Computed values

With ωB97M-V/SMD//B3LYP-D4 with no outer waters, we obtain for aqueous [YF4(OH)(H2O)2]²⁻ (pentagonal bipyramidal, singlet) an intrinsic atomic orbital charge on Y of 1.37 e, a mean intrinsic atomic orbital charge per F ligand of -0.69 e, a mean intrinsic atomic orbital charge per water ligand of 0.04 e, an intrinsic atomic orbital charge on the hydroxide ligand of -0.67 e and an intrinsic atomic orbital charge on the most positive H of 0.415 e.
With ωB97M-V/SMD//B3LYP-D4 with no outer waters, we obtain for aqueous [Y(C2H5O7P2)(OH)(H2O)6]⁻ (dodecahedral, singlet, ligand bound by 1 phosphoryl O, protonated at alcohol O and phosphoryl O; ligand, in any protonation state: 1-hydroxyethane-1,1-diphosphonate) an intrinsic atomic orbital charge on Y of 1.37 e, an intrinsic atomic orbital charge on the 1-hydroxyethane-1,1-diphosphonate ligand of -2.40 e, a mean intrinsic atomic orbital charge per water ligand of 0.10 e, an intrinsic atomic orbital charge on the hydroxide ligand of -0.59 e and an intrinsic atomic orbital charge on the most positive H of 0.427 e.